First-principles data

compound & space group & method & remark & net spin moment [μB per atom] \\
\hline
Zr$_{2}$Ni$_{3}$Si$_{4}$ & Cmce, no. 64 & r2SCAN & - & 0.00 \\
Sm$_{7}$Hg$_{6}$Si$_{2}$ & P2/m, no. 10 & r2SCAN & 4f moments left out; the magnetic order is undecided & 0.04 \\
Li$_{3}$PO$_{4}$ & P6$_{3}$mc, no. 186 & r2SCAN & - & 0.00 \\
LiC$_{2}$O$_{2}$ & C2/m, no. 12 & r2SCAN & - & 0.00 \\